Computed values

According to WC, CdHg11S12 [Pm] (remark: doubtful: it includes the strain energy of another functional's geometry) has an energy relative to the composition-weighted average of CdS and HgS in their R3m forms of 0.845 meV atom⁻¹.